DFT results

Compound, Space group, Case, Theory, Change in total supercell magnetisation on introducing a vacancy [Bohr magnetons]
triclinic Sn4W4O17, "P1, #1", neutral vacant oxygen site, r2SCAN+U, 0.00